First-principles data

We ran r²SCAN+DMFT at 600 K, paramagnetic on MnPd3O6 (manganese palladium oxide) (No. 65) (double counting: following, kelvin: 600) and found that its maximum single-axis long-lived local moment of the paramagnetic phase from DMFT is 4.80 μB.